First-principles data

1. C2 N1 Ta1 Zr2 [P3m1, No. 156]: LDA N(E) within ~0.2 eV of EF 0.304 states/eV per atom
2. D022 tantalum trialuminide [I4/mmm, No. 139]: r²SCAN+rVV10 N(E) within ~0.2 eV of EF 0.134 states/eV per atom